DFT results

Task: estimate the optB88-vdW//r2SCAN+rVV10 result for the reaction O-H* + WCl5 → O-WCl4* + HCl on amorphous SiO2 surface bearing 4.1 OH groups per nm² (1.45 nm² surface unit cell) (remark: r2SCAN+rVV10 missed its lab check on barriers; a lower path may exist; one patch of a glass that a learned potential made; the saddle may be that of another motion; the slab has a lower form).
Answer: activation energy from the adsorbed state 0.60 eV and transition-state energy relative to the separated reactants -0.54 eV

Task: estimate the HSE06-D3(BJ)//r2SCAN+rVV10 result for the etch step (*Si)2SiF2 + HF(g) → (*Si)SiF3 + *SiH (HF breaking the Si-Si back bond; once the site has reacted with 1 F2) on (111) surface of silicon with one F atop every top-layer Si atom (surface unit cell of 1.15 nm²) (remark: r2SCAN+rVV10 missed its lab check on barriers; an adsorbed atom starts beneath the surface).
Answer: activation barrier relative to the adsorbed state 1.38 eV, transition-state energy relative to the separated reactants 1.25 eV and overall energy barrier (largest energy rise from any state to any later state) 1.38 eV